| compound | symmetry | system | theory | remark | surface energy per unit area [J m-2] | measured |
|---|---|---|---|---|---|---|
| cubic titanium (Ti) | Fm-3m | (110) facet, thickness t = 17.2 Å | PET-OMat-S (machine-learned potential) | - | 1.77 | Ti (phase not stated): mean surface energy = 1.7 J/m² (high temperature, printed temperature unit doubtful) |
| rhombohedral PbCdSeTe | R3m | (11-20) facet, thickness t = 8.7 Å | LAK | doubtful: it includes the strain energy of another functional's geometry | 0.13 | - |
| orthorhombic Ir-Co-Ag compound IrCo2Ag | Pmmm | (110) facet, thickness t = 6.4 Å | GGA-PBEsol | - | 1.92 | - |
| Zr2Ti2NbN5 | C2/m | (100) surface, 8.9 Å film | GGA-PBEsol | - | 2.81 | - |
| CdSbS2Cl | Pnma | (001) surface, 19.2 Å film | PET-OMat-S (machine-learned potential) | - | 0.22 | - |
| rhombohedral Ni-Fe compound NiFe | R-3m | (10-11) facet, thickness t = 6.4 Å | GGA-PBEsol | - | 2.58 | - |
| trigonal Li2F (lithium fluoride) | P-3m1 | (11-20) facet, thickness t = 4.3 Å | GGA-PBE | - | 0.46 | - |
| orthorhombic SrMgO2 (strontium magnesium oxide) | Pnma | (001) facet, thickness t = 16.3 Å | SevenNet-l3i5 (machine-learned potential) | - | 0.99 | - |
| CuPt-ordered InAlP2 | - | (11-20) facet, thickness t = 8.1 Å | MACE-MPA-0 (machine-learned potential) | - | 0.65 | - |
| hcp Re | P63/mmc | (10-11) surface, 10.5 Å film | GGA-PBEsol | - | 3.73 | - |
| orthorhombic Cd-In compound CdIn | Cmmm | (010) facet, thickness t = 11.8 Å | GGA-PBEsol | doubtful: it includes the strain energy of another functional's geometry | 0.57 | - |
| orthorhombic HfTiSi2 (hafnium titanium silicide) | Pmc21 | (010) facet, thickness t = 5.1 Å | PET-OMat-S (machine-learned potential) | - | 2.22 | - |